Calculated properties

At the DFT-r2SCAN level, monoclinic Cd4Zn3SeS6 [C2, monoclinic] (near configuration) shows a pair association energy (negative favors association) of -0.014 eV.

According to DFT-r2SCAN, monoclinic Cd4Zn4SeO7 [Cm, monoclinic] (middle pair) has a pair association energy (negative favors association) of -0.910 eV.

According to MACE-MPA-0 (machine-learned potential), trigonal La5ZrZn6Sn6 [P31m, trigonal] (near configuration) has a pair association energy (negative favors association) of -0.513 eV.

According to PET-MAD-S 1.6 (machine-learned potential), triclinic Y25Sb5Se18Cl2 [P1, triclinic] (far configuration) has a pair association energy (negative favors association) of -0.216 eV.

At the MACE-MPA-0 (machine-learned potential) level, monoclinic CrFe8Ge3 [C2, monoclinic] (near configuration) shows a pair association energy (negative favors association) of -0.066 eV.

According to DFT-r2SCAN, monoclinic Mg3Zn18S9P2Te10 [Cm, monoclinic] (near configuration) (remark: doubtful: the k-mesh, or the interpolation on it, may be too coarse) has a pair association energy (negative favors association) of 0.104 eV.

According to DFT (LDA), tetragonal Ag8PdZnAl2 [I4mm, tetragonal] (far configuration) (remark: doubtful: it includes the strain energy of another functional's geometry) has a pair association energy (negative favors association) of 0.153 eV.

According to DFT (LDA), MgAg5Bi2Se8 [I-4m2] (far pair) (remark: doubtful: it includes the strain energy of another functional's geometry) has a pair association energy (negative favors association) of -0.023 eV.

At the PET-OMat-S+D3(BJ) (machine-learned potential) level, monoclinic Al16P10SiAs5 [Cc, monoclinic] (far configuration) shows a pair association energy (negative favors association) of 0.199 eV.

According to DFT (LDA), MnIr5Sn6 [P-31m] (middle pair) (remark: doubtful: it includes the strain energy of another functional's geometry) has a pair association energy (negative favors association) of -0.387 eV.

According to DFT-r2SCAN, monoclinic Ru4BeSn7 [Cm, monoclinic] (middle pair) (remark: doubtful) has a pair association energy (negative favors association) of -0.357 eV.

According to DFT (LDA), monoclinic Ca3Ta3WN7Cl [Cm, monoclinic] (middle pair) (remark: doubtful: it includes the strain energy of another functional's geometry) has a pair association energy (negative favors association) of -2.914 eV.

At the rev-vdW-DF2 level, triclinic Ta2W4PS9Se2 [P1, triclinic] (near configuration) (remark: doubtful: it includes the strain energy of another functional's geometry) shows a pair association energy (negative favors association) of -0.526 eV.

According to DFT-r2SCAN, monoclinic Si6Ge5S [Pm, monoclinic] (middle pair) has a pair association energy (negative favors association) of -0.124 eV.

At the PET-OMat-S (machine-learned potential) level, Mg7PdC4 [Immm] (close pair) shows a pair association energy (negative favors association) of -0.287 eV.

At the HISS level, Nb8MoRh7 [Cmmm] (far pair) (remark: doubtful: it includes the strain energy of another functional's geometry) shows a pair association energy (negative favors association) of -1.049 eV.